Calculated properties

[PBEsol] CsI6In2La (space group #146), biaxially strained by +1.6% in the (0001) plane: frequency of the lowest Γ-point optical mode (negative values denote imaginary frequencies) = 21.16 1/cm, average ε_∞ = 4.628, n_∞ (orientational average) = 2.151
[r2SCAN] SSc2 (space group #186): V/N = 20.7 Å^3/atom